1. Rh at an W site in a-W36Si14N50, average over sites: r2SCAN (remark: not checked against measurements; a learned potential made the glass; some hops don't start from their lowest state; other atoms move most in some hops; some hops differ from the host atom's; only 2 sites gave a value; sites were chosen for an easy hop of the host's atom) activation energy of the vacancy hop relative to W's own (barrier difference less binding) -0.57 eV
2. Si at an W site in a-W2N, average over sites: RPBE on r2SCAN geometries (remark: not checked against measurements; a learned potential made the glass; some hops end in hardly any well; some hops differ from the host atom's; sites were chosen for an easy hop of the host's atom) activation energy of the vacancy hop relative to W's own (barrier difference less binding) -0.39 eV
3. Pt at an W site in a-WN, average over sites: PBEsol on r2SCAN geometries (remark: not checked against measurements; a learned potential made the glass; some hops end in hardly any well; some hops differ from the host atom's; some hops don't start from their lowest state; sites were chosen for an easy hop of the host's atom) activation energy of the vacancy hop relative to W's own (barrier difference less binding) -0.39 eV